DFT results

At the HSE06 level, the Mg(Si)–S(O) complex in alpha-quartz silica (charge +1, spin 1/2, about C1 symmetry, nucleus: O with 2 Si at 1.61 to 1.64 Å, 3.01 Å from the atom with the most spin) (remark: this charge is never the stable one) shows an isotropic hyperfine interaction with the oxygen-17 nucleus of -14.1 MHz, a ¹⁷O anisotropic hfi parameter (A∥ − a)/2 of -2.17 MHz, an e²qQ/h for ¹⁷O of -5.84 MHz, an asymmetry of the EFG tensor of 0.24, a site spin magnetisation (Voronoi-cell integration) of 0.015 electrons and a net s-electron spin within the atom's projector augmented-wave sphere of 0.002 electrons.
According to PBEsol, a free-standing 0.73 nm thick (110) film of nickel (Ni) in Fm-3m, cubic (6-layer slab) (remark: this method missed its lab check on elements' work functions) has an electron work function of 4.58 eV.
According to TASK, a Si vacancy near the Si2N2O/Si(001) interface (d = 0.9 Å into Si from interface 1, site coordinated by 2 N and 2 Si atoms) (remark: one site in one model; a nearby site is lower; a lower state of another sort isn't counted; includes a wider rearrangement of the stack; its rebonding leaves an atom further out short of a bond; not converged with the cell's size; the same calculation in HSE06 missed its lab check) has an ε(-2/-3) − E_VBM, Si of 0.96 eV.
According to HISS, interstitial H near the SiO2/Al0.25Ga0.75N interfaces on both polar faces (0.0 Å into the amorphous SiO2 from interface 2, the N face, (000-1), of Al0.25Ga0.75N against SiO2, bonded to 1 O at charge +1, bonded to 1 N at charge -1) (remark: one site in one model; the H stays a proton, with its electrons on the stack's own atoms; its depth differs with its charge; the same calculation in HSE06 missed its lab check) has an effective correlation energy U_eff at charge state 0 of -0.02 eV.
At the r²SCAN molecular dynamics level, the recoil ejection of Cu from the surface of (111)-oriented copper with 13.7 × 10¹⁴ oxygen atoms/cm² added to its bare surface (surface-normal outward recoil, Er = 7.974 eV, Cu with 4 Cu-Cu / 2 Cu-O bonds to the surface, 0.93 Å below the topmost atom, lateral cell 0.66 nm², 0 K, one trajectory) shows a normal kinetic energy of the Cu atom at 10.49 fs of 7.02 eV, a normal kinetic energy of the Cu atom at 22.53 fs of 5.91 eV, a normal kinetic energy of the Cu atom at 35.57 fs of 5.07 eV, a normal kinetic energy of the Cu atom at 47.34 fs of 4.39 eV, a normal kinetic energy of the Cu atom at 62.7 fs of 3.55 eV and a normal kinetic energy of the Cu atom at 79.8 fs of 2.62 eV.
According to r²SCAN with semicore states, a Ga atom (bonded to 4 O at 1.82 to 1.90 Å) (the higher in coupling of 2 such) in Ga2O3 in the amorphous phase (pristine, quenched model 8) (remark: such values missed their lab check; a learned potential made the glass) has a ⁷¹Ga quadrupolar coupling constant C_Q of 20.5 MHz.
According to HSE06 on r²SCAN+rVV10 geometries, Mg/Sn co-substituted wurtzite AlN with cation-site fractions of 16.7% Mg and 16.7% Sn (zero stress, single Al32Mg8Sn8N48 SQS, homogeneous polarization switching via the nonpolar h-BN-like phase) (remark: not checked against measurements) has an energy barrier for polarization reversal of 224.2 meV per formula unit.
At the rev-vdW-DF2 level, Cu(P(CH3)3)(acac) adsorbed on Al/Cu-terminated η2-CuAl(001) (axes b < c < a) (acac: acetylacetonate) shows a zero-point energy change on adsorption (ΔZPE) of -0.03 eV, a sum of net atomic Bader charges over the adsorbate of -1.13 e, a ΔΦ upon adsorption (1 adsorbate per 1.48 nm²) of -1.16 eV and an upper end of the adsorbate's harmonic vibrational spectrum of 3093 cm^-1.
According to ωB97X-D3(BJ), the reactant complex of the gas-phase protolysis WOCl4 + CH3CH(CH3)OH → WO(CH3CH(CH3)O)Cl3 + HCl (singlet spin state) has a W-Cl bond length (bond that breaks during the reaction) of 2.31 angstrom, a MBO(W–Cl) for the bond broken during the reaction of 1.04, a H-O bond length (bond that breaks during the reaction) of 0.97 angstrom, a MBO(H–O) for the bond broken during the reaction of 0.94, a W–O distance (bond formed in the reaction) of 2.34 angstrom and a W–O Mayer BO (bond made in the reaction) of 0.25.
At the r²SCAN with HSE06 band edges level, the point defect Pd(Ta) in ferroelectric lithium tantalate (optimal growth conditions for doping, Pd at -0.08 eV and Ta at -8.51 eV on a chemical-potential scale where the pure elements are 0) (remark: not checked against measurements) shows a defect formation energy ΔHD,q (q = +2, EF = EV) of 0.74 eV, a defect formation energy ΔHD,q (q = +1, EF = EV) of 1.81 eV, a defect formation energy ΔHD,q (q = -1, EF = EV) of 4.42 eV, a defect formation energy ΔHD,q (q = -2, EF = EV) of 7.68 eV, a defect formation energy ΔHD,q (q = -3, EF = EV) of 11.12 eV and a defect formation energy ΔHD,q (q = -4, EF = EV) of 15.94 eV.
At the r²SCAN+rVV10//rev-vdW-DF2 level, H adsorbed at the Ni termination of δ-Ni2Si(100) (b < a < c axis convention) in the presence of 7.6 pre-adsorbed CH3 per nm² (cell cross-section 1.05 nm^2) (remark: the same calculation in rev-vdW-DF2 missed its lab check on clean surfaces; the search may have missed a lower arrangement of the layer) shows a H2(g)-referenced formation energy of -0.15 eV and a weakening of adsorption relative to the clean surface (positive if weaker) of 0.19 eV.
According to PBEsol ΔSCF on r²SCAN+rVV10 geometries, a surface Zn atom (bonded to 4 O; 1.2 Å below the adsorbate-free surface's top heavy atom) beside intact adsorbed pyridine on hydroxylated wurtzite ZnO(0001), with 5.6 bridging OH per nm² (coverage 0.92 per nm²) (remark: the slab has an unscreened polarization field; the slab's own field lowers the top's lines by roughly 0.2 eV against the substrate's; its calibration, in a metal, may not carry over; a bond of the surface opens) has a Zn 2p3/2 binding energy (referenced to the vacuum level of the adsorbate-free surface, calibrated to one measured line) of 1024.40 eV.
According to one-shot HSE06 on r²SCAN+rVV10 orbitals and geometries, an M-phase (P21/c) ZrO2 (001) film with 6 layers of metal ions and vacuum on both sides (2×1 surface cell, unpassivated surfaces, 1 Ba_Zr and 1 V_O per 54 Å² supercell, dopants in the first (outermost) cation layer) (remark: not checked against measurements) has an incorporation energy per Ba dopant from rocksalt BaO, with monoclinic ZrO2 as by-product of -1.401 eV per Ba.
According to rev-vdW-DF2, cleavage of fluorine from surface-bound AlClF2, with AlClF and F both staying adsorbed, on Ni2Al3(10-11) terminated by aluminum has a breaking Al-F bond distance at the TS of 3.55 angstrom, an imaginary frequency of the transition state (magnitude, rigid slab) of 30 cm^-1, a net atomic Bader charges summed over the adsorbate in the transition state of -1.68 e and a zero-point energy contribution to the forward activation barrier of -0.02 eV.
According to DD-r²SCAN, the point defect N(i) in monoclinic zirconia (overall spin moment 0 μB when the defect charge is -1, 1 μB when it is -2) (remark: a lower electronic state was found; one charge is never the lowest (negative U); such values missed their lab check) has an E_abs for electron photoemission to the conduction band from q = -2 (vertical) of 4.57 eV.
According to PBEsol at r²SCAN's lattice, the N(O)–V(Sc) complex in cubic scandium oxide in Ia-3, cubic (charge +1, C1 symmetry, local vibrational mode: the highest of 2) (remark: its lab check passed, but had no case like this) has an ω_harm of 1045 cm^-1.
At the PBEsol ΔSCF on r²SCAN+rVV10 geometries level, a C atom (bonded to 3 H and Al; C-Al 1.95 Å) of intact adsorbed AlMe2Cl on clean (110) surface of GaAs (surface concentration Γ = 0.74 nm⁻²) (remark: its lab check passed, but had no case like this) shows a C 1s binding energy (referenced to the vacuum level of the adsorbate-free surface, calibrated to one measured line) of 288.28 eV.
At the r²SCAN level, the Mn-H pair (Mn on Mo's site and interstitial H) in molybdenum (Mo) in Im-3m, cubic (periodic simulation cell of 108 sites) (remark: not checked against measurements; the functionals find different magnetic states; this functional magnetizes the host in some of these cells, perhaps spuriously; only an order of magnitude, with no vibrational entropy) shows a log₁₀ Keq for the pairing reaction X + Y ⇌ XY at 100 °C (dilute limit, concentrations normalized per host atom) of 4.3 and a log₁₀ Keq for the pairing reaction X + Y ⇌ XY at 400 °C (dilute limit, concentrations normalized per host atom) of 2.7.
At the harmonic transition-state theory on r²SCAN+rVV10//rev-vdW-DF2 level, the reaction Co(CH3CH(CH3)NCHCNCH(CH3)CH3)* → Co* + CH3CH(CH3)NCHCNCH(CH3)CH3* on Co/Si-terminated CoSi(100) precovered with 12.8 Si per nm² (cell cross-section 1.56 nm^2) (remark: the same calculation in rev-vdW-DF2 missed its lab check on clean surfaces' barriers; the surface itself rearranges; the layer rearranges into a higher form than its reference, and a lower one may exist; the path may rise further; only an estimate, as no saddle converged; the slab's lower magnetic state isn't used) shows a log10 of the reverse reaction rate per site in s⁻¹ at unit coverages and 300 °C of 0.6.
At the PBEsol on HSE06 geometries level, the B(Al)–Ca(Al) complex in wurtzite aluminum nitride in P63mc, hexagonal (charge +1, spin 1, about C1 symmetry, nucleus: N with 3 Al at 1.90 to 1.92 Å and 1 Ca at 2.25 Å, 3.15 Å from the atom with the most spin) shows a ¹⁴N Fermi contact hyperfine constant of 6.98 MHz, a ¹⁴N anisotropic hyperfine constant b (A∥ = a + 2b) of 12.6 MHz, a ¹⁴N nuclear quadrupole coupling constant of 3.39 MHz and a site spin magnetisation (Voronoi-cell integration) of 0.539 electrons.
According to PBEsol ΔSCF on r²SCAN+rVV10 geometries, a B atom (bonded to 3 F, and to O of the surface) of intact adsorbed BF3 on β-Si3N4(0001) with 6.0 OH and 6.0 NH per nm² (coverage 0.67 per nm²) (remark: not checked against measurements; the surface is metastable, as it has a lower form; a bond of the surface opens) has a boron 1s core-electron binding energy shift (ΔCEBE) from B bonded to 3 F in gaseous BF3 of -3.80 eV.
At the r²SCAN+rVV10 level, CoCp(CO)2 on the adsorbate-free Pt(111) surface (molecular adsorption, coverage 0.94 nm⁻²) (remark: the program warned about an electronic state) shows an adsorbate charge state from Bader charge analysis (net charge, electron gain negative) of 0.23 e and an adsorbate-induced work-function shift, Δφ of -1.02 eV.
According to r²SCAN ΔSCF, a metal with a share of the trapped electrons at an O vacancy holding one H (charge -1; with two electrons trapped on metals) in amorphous phase of In-Ga-Zn-O with 3:1:2 cation stoichiometry (remark: not checked against measurements; a learned potential made the glass; most sites may ionize in a larger cell; some sites aren't minima in HSE06; some sites include a lasting rearrangement of the glass; most sites are probably less stable than at charge +1) has a site-to-site variation (1σ) in the In 3d core-level shift across the 28 sites where the atom in question is In of 0.30 eV.
At the r²SCAN molecular dynamics level, one impact of a neutral 25 eV Ar atom on Si(111) surface terminated by one H per top-layer Si, after replacement of 5.2 per nm² of the H by Br (incidence normal to the surface, impact site 0.1 Å from the uppermost Si atom, passing 0.11 Å from H sitting 1.5 Å above the top and 0.10 Å from Si sitting at the top, target at 0 K) (remark: one trajectory, not a mean) shows a max. Ar depth relative to the highest host atom (positive below, negative above) of 0.04 angstrom, a closest-approach distance r_min of the projectile to any bromine atom of 3.04 angstrom, a closest-approach distance r_min of the projectile to any hydrogen atom of 1.26 angstrom, a closest-approach distance r_min of the projectile to any silicon atom of 1.92 angstrom, a maximum Si recoil energy in the slab of 7.71 eV and a maximum H recoil energy in the slab of 6.83 eV.